1. bare (111)-oriented aluminum surface, C atom (in C4F4; bonded to 2 F and C, and to Al of the surface) of reacted hexafluorobutadiene (split into 2 × F (on Al) and C4F4 (on Al)), surface concentration Γ = 0.91 nm⁻²: RPBE ΔSCF on r2SCAN+rVV10 geometries (remark: its lab check passed, but had no case like this; other products may be lower) EB(C 1s) (EF = 0, calibrated to one experimental line) 287.09 eV
2. amorphous HfO2 with a surface OH density of 6.7 nm⁻², C atom (in C8H24N4Ta; bonded to 3 H and N; one of 8 alike) of the adsorbed product of the step O-H* + Ta(NMe2)5 → O-Ta(NMe2)4* + HNMe2, surface concentration Γ = 0.84 nm⁻²: HSE06 ΔSCF on r2SCAN+rVV10 geometries (remark: its lab check passed, but had no case like this; one small patch, and a learned potential made the glass; the product may have lower forms) C 1s binding energy (referenced to the vacuum level of the adsorbate-free surface, calibrated to one measured line) 290.48 eV
3. clean diamond C(100)(2×1), symmetric-dimer reconstruction, C atom (in C2H3O2; bonded to 3 H and C) of reacted acetic acid (split into C2H3O2 (on C) and H (on C)), surface concentration Γ = 0.99 nm⁻²: r2SCAN ΔSCF on r2SCAN+rVV10 geometries (remark: other products may be lower) C 1s binding energy (referenced to the vacuum level of the adsorbate-free surface, calibrated to one measured line) 290.36 eV, C 1s core-level shift with respect to the substrate line -0.59 eV, C 1s BE shift from the substrate line (initial-state part only) -1.92 eV, final-state contribution to the C 1s core-level shift relative to the substrate peak 1.33 eV
4. β-Si3N4(0001) surface with 6.0 NH2 and 6.0 NH groups per nm², C atom (in C3NiO3; bonded to O and Ni; one of 3 alike) of the adsorbed product of the step Ni(CO)4 → Ni(CO)3* + CO, surface concentration Γ = 0.67 nm⁻²: PBEsol ΔSCF on r2SCAN+rVV10 geometries (remark: its lab check passed, but had no case like this; the product may have lower forms; less sure, as electrons probably drifted into a level that the hole pulls down) C 1s binding energy (referenced to the vacuum level of the adsorbate-free surface, calibrated to one measured line) 291.16 eV
5. hydroxylated anatase TiO2(001), with 4.7 terminal OH per nm², C atom (bonded to N and 2 C; C-N 1.35 Å, C-C 1.40 to 1.41 Å) of intact adsorbed benzotriazole, coverage 0.78 per nm²: PBEsol ΔSCF on r2SCAN+rVV10 geometries (remark: its lab check passed, but had no case like this; the real surface's full reconstruction is left out) C 1s binding energy (referenced to the vacuum level of the adsorbate-free surface, calibrated to one measured line) 291.73 eV
6. pristine (010) facet of Pnma NiSi (smallest lattice constant b), C atom (bonded to 3 H and Si; one of 3 alike) of intact adsorbed SiMe3(OH), surface concentration Γ = 0.89 nm⁻²: r2SCAN ΔSCF on r2SCAN+rVV10 geometries (remark: its lab check passed, but had no case like this; the thin slab distorts; the surface is metastable, as it has a lower form; the hole is probably overscreened in this small cell) EB(C 1s) (EF = 0, calibrated to one experimental line) 284.72 eV
7. hydroxylated bixbyite Y2O3(111), with 3.1 bridging OH per nm², C atom (in C2F3O2; bonded to 3 F and C) of the adsorbed product of the step OH* + CF3COOH → O2CCF3* + H2O, coverage 0.52 per nm²: r2SCAN ΔSCF on r2SCAN+rVV10 geometries (remark: its lab check passed, but had no case like this; the product may have lower forms; less sure, as electrons probably drifted into a level that the hole pulls down) C 1s binding energy (referenced to the vacuum level of the adsorbate-free surface, calibrated to one measured line) 297.12 eV
8. bare zinc-blende ZnS(110), C atom (bonded to 3 H and C) of intact adsorbed EtSH, surface concentration Γ = 0.82 nm⁻²: HSE06 ΔSCF on r2SCAN+rVV10 geometries (remark: its lab check passed, but had no case like this) C 1s binding energy (referenced to the vacuum level of the adsorbate-free surface, calibrated to one measured line) 290.59 eV
9. Si(100)-(2×1) with every dimer capped by one OH and one H, the OH groups aligned on one side of the row, C atom (in a molecule with no bond to the surface; bonded to H, 2 C and Hf; one of 5 alike) of intact adsorbed HfCp(NMe2)3, surface concentration Γ = 0.85 nm⁻²: r2SCAN ΔSCF on r2SCAN+rVV10 geometries (remark: its lab check passed, but had no case like this; the surface is metastable, as it has a lower form) C 1s binding energy (referenced to the vacuum level of the adsorbate-free surface, calibrated to one measured line) 289.70 eV
10. bare β-Ga2O3(010), C atom (bonded to H and 2 O, and to O of the surface) of intact adsorbed HCOOH, coverage 0.73 per nm²: HSE06 ΔSCF on r2SCAN+rVV10 geometries (remark: its lab check passed, but had no case like this; the surface is metastable, as it has a lower form; at best metastable, as a reacted form is lower; a bond of the surface opens) C 1s binding energy (referenced to the vacuum level of the adsorbate-free surface, calibrated to one measured line) 294.90 eV
11. InP(110) (clean surface), C atom (bonded to H, N and C; one of 2 alike) of intact adsorbed pyridine, surface concentration Γ = 0.68 nm⁻²: r2SCAN ΔSCF on r2SCAN+rVV10 geometries (remark: its lab check passed, but had no case like this; less sure, as electrons probably drifted into a level that the hole pulls down) C 1s binding energy (referenced to the vacuum level of the adsorbate-free surface, calibrated to one measured line) 291.07 eV
12. clean Ge(100)-p(2×2) with buckled dimers, C atom (bonded to 3 H and Pt; one of 3 alike) of intact adsorbed Pt(MeCp)Me3, surface concentration Γ = 0.78 nm⁻²: PBEsol ΔSCF on r2SCAN+rVV10 geometries (remark: its lab check passed, but had no case like this; partly dissociated, with a bond stretched by over 18%; at best metastable, as a reacted form is lower) C 1s binding energy (referenced to the vacuum level of the adsorbate-free surface, calibrated to one measured line) 288.17 eV
13. bare (100)-oriented copper surface, C atom (in C2H6Al; bonded to 3 H and Al) of the adsorbed product of the step AlMe3 → AlMe2* + Me*, surface concentration Γ = 0.99 nm⁻²: RPBE ΔSCF on r2SCAN+rVV10 geometries (remark: its lab check passed, but had no case like this; the product may have lower forms) EB(C 1s) (EF = 0, calibrated to one experimental line) 283.38 eV
14. bare Si0.5Ge0.5(100), with buckled dimers (p(2×2)), C atom (in C4H10Ga; bonded to 3 H and C; one of 2 alike) of reacted GaEt3 (split into C4H10Ga (on Ge) and C2H5 (on Si)), coverage 0.82 per nm²: r2SCAN ΔSCF on r2SCAN+rVV10 geometries (remark: its lab check passed, but had no case like this; one random arrangement of the alloy; other products may be lower) C 1s binding energy (referenced to the vacuum level of the adsorbate-free surface, calibrated to one measured line) 289.51 eV
15. amorphous Ta2O5 with a surface OH density of 4.7 nm⁻², C atom (bonded to 3 H and O) of intact adsorbed MeOH, surface concentration Γ = 0.79 nm⁻²: PBEsol ΔSCF on r2SCAN+rVV10 geometries (remark: its lab check passed, but had no case like this; one small patch, and a learned potential made the glass; the surface is metastable, as it has a lower form) C 1s binding energy (referenced to the vacuum level of the adsorbate-free surface, calibrated to one measured line) 291.50 eV
16. bare Co(0001), C atom (bonded to H, 2 C and Ru; one of 4 alike) of intact adsorbed tricarbonyl(1,3-cyclohexadiene)ruthenium, coverage 1.19 per nm²: r2SCAN ΔSCF on r2SCAN+rVV10 geometries (remark: its lab check passed, but had no case like this) EB(C 1s) (EF = 0, calibrated to one experimental line) 283.98 eV